Calculated properties

amorphous InGaZnO4 (a-InGaZnO4), O atom (neighbours Ga at 1.88 Å (which has 5 O), Zn at 2.08 Å (4 O), In at 2.12 Å (5 O), Zn at 2.44 Å (5 O)), no defects, quench #7, broadening = 1 eV, energy calibrated to expt. ZnO peak | r2SCAN with a full core hole (remark: such values missed their lab check; a learned potential made the glass) | onset of the O K-edge absorption (where the cross-section reaches 0.25 Mb) 531.79 eV | centroid of the O K-edge absorption (over 528 to 548 eV) 538.38 eV | peak energy of the O K-edge absorption (1st of 2 peaks) 534.2 eV | peak energy of the O K-edge absorption (2nd of 2 peaks) 538.0 eV